DFT results

## K₂La₂ZrSn₃O₁₂ (space group I4mm, No. 107)
PBE0+D3(BJ)-ATM results
remark: doubtful: it includes the strain energy of another functional's geometry
energy of mixing from KLaSn2O6 and KLaZr2O6 in the P4/mmm structure: -11.23 meV/atom